DFT results

According to DD-r2SCAN, an Au dopant on an Al site (AuAl) in α-aluminum(III) oxide (total spin moment of 0 μB in the +2 charge state and 1 μB in the +1 charge state) (remark: such values missed their lab check) has a reorganisation energy λ for q = +2, starting at the q = +1 equilibrium geometry of 1.44 eV, a Huang–Rhys factor in charge state +2, starting from the geometry of charge state +1 of 20, an accepting-mode phonon energy ħΩ for charge state +2, along the +2/+1 configuration coordinate of 64 meV, a reorganisation energy λ for q = +1, starting at the q = +2 equilibrium geometry of 1.57 eV, a Huang–Rhys factor in charge state +1, starting from the geometry of charge state +2 of 23 and an accepting-mode phonon energy ħΩ for charge state +1, along the +2/+1 configuration coordinate of 60 meV.